Computed values

We ran r2SCAN on CaO in No. 225 (in shear on (110) along [1-10], other stresses relaxed) (remark: not checked against measurements; approximate; only a few wavevectors were tested) and found that its critical true stress σc (phonon instability occurs first) is 8.91 GPa and its engineering shear strain at the onset of instability is 12.2 %.
When AlN in No. 216 (in tension along [100], other stresses relaxed) is calculated with r2SCAN (remark: not checked against measurements; approximate; only a few wavevectors were tested), the ideal strength (true stress, limited by elastic instability) is 59.6 GPa and the engineering strain at which the crystal first becomes unstable in tension is 21.0 %.
We ran r2SCAN on WC in No. 187 (WC-type structure, in compression along [2-1-10], other stresses relaxed) (remark: not checked against measurements; approximate; only a few wavevectors were tested) and found that its critical true stress σc (phonon instability occurs first) is 218.6 GPa and its compressive engineering strain at first instability is 20.9 %.
We ran r2SCAN on Al3Nb in No. 139 (D022 structure, in biaxial tension in (100), equal strains in the plane, free along its normal) (remark: not checked against measurements; approximate; only a few wavevectors were tested) and found that its critical true stress σc (phonon instability occurs first) is 17.0 GPa and its biaxial ε_eng at instability onset is 9.6 %.
We ran r2SCAN on AlTi in No. 123 (L10 structure, in tension along [100], other stresses relaxed) (remark: not checked against measurements; run without spin, though a magnetic state lies lower at the highest stress; approximate; only a few wavevectors were tested) and found that its critical true stress σc (phonon instability occurs first) is 16.6 GPa and its engineering strain at which the crystal first becomes unstable in tension is 14.4 %.